Simulation summary

Task: estimate the r²SCAN shifted to the HSE06 gap+SOC result for Bi$_3$Al$_5$S$_{12}$ [Ia$\bar{3}$d, #230].
Answer: direct absorption at 589 nm 0.00 per μm and efficiency of an ideal solar cell 0.5 μm thick by direct absorption 16.0 %

Task: estimate the r²SCAN+U shifted to the HSE06 gap result for Sr2CoZrO6 [Fm-3m].
Answer: direct absorption at 589 nm 0.00 per μm and efficiency of an ideal solar cell 0.5 μm thick by direct absorption 7.0 %